Compound; Symmetry; Theory; Enthalpy of formation [eV atom⁻¹]; expt.
trigonal Ba7 Mn1 O48 Ta16; P-31m, no. 162; r²SCANh; -3.21; -
tetragonal NaGdW2O8; I-4, no. 82; r²SCAN+U+rVV10; -2.67; -
tetragonal Sc1 Si1 V1; P4/nmm, no. 129; r²SCAN+rVV10; -0.69; -
tetragonal Al1 Cu1 Se4 Si1; I-4, no. 82; HSE06; -0.65; -
cubic ordered Ba0.5Sr0.5NbO3; Fm-3m, no. 225; r2SCAN; -3.10; -
trigonal Nb2 Ru1; P-3m1, no. 164; r2SCAN; -0.28; -
La3Ga5ZrO14; P321; r²SCAN+rVV10; -2.92; -
rhombohedral Ho3 O6 Rh1; R-3, no. 148; r2SCAN; -3.19; -
FeTi2O5; Cmcm; HSE06; -2.82; -
olivine-type Cd2GeO4; -; r2SCAN; -1.57; -
umangite (Cu3Se2); -; r2SCAN; -0.20; formation enthalpy = -96.8 kJ/mol (298 K)
WNi2; Immm; r2SCAN; -0.04; -